## CsI2Br(001) surface (space group Pnma), 9.7 Å film
r2SCAN+SOC results
remark: doubtful: it includes the strain energy of another functional's geometry
surface formation energy: 0.11 J m-2

## ordered W0.5Mo0.5(010) surface (space group Amm2), 6.7 Å film
r2SCAN+SOC results
surface formation energy: 3.38 J m-2

## GaAl2As2Sb (space group Imm2), (010) surface, 6.2 Å film
PET-OMat-S (machine-learned potential) results
surface formation energy: 0.73 J m-2

## LuAu4(110) surface (space group I4/m), 14.1 Å film
WC results
remark: doubtful: it includes the strain energy of another functional's geometry
surface formation energy: 1.37 J m-2